Simulation summary

Compound, System, Method, Remark, "Surface segregation energy from a substitutional site in bulk Au, solute at its most stable site on either fracture surface (negative if bound) [eV]"
Pb at the Σ9 (221)[1-10] symmetric tilt grain boundary in fcc Au, one solute atom per 0.77 nm², DFT (r2SCAN), not checked against measurements, -1.49